Simulation summary

low-density a-InGaZnO4 (ρ = 4.75 g/cm³), In atom (bonded to 5 O; 2.63 Å from the defect) at interstitial H (charge +1; as a hydroxyl; nearest metals In at 2.6 Å, In at 2.7 Å, Zn at 3.0 Å, Zn at 3.6 Å and Zn at 3.8 Å)
functional: LAK on r2SCAN geometries
remark: such values missed their lab check, which had only other elements; a learned potential made the glass
quadrupole coupling C_Q of ¹¹⁵In: 316 MHz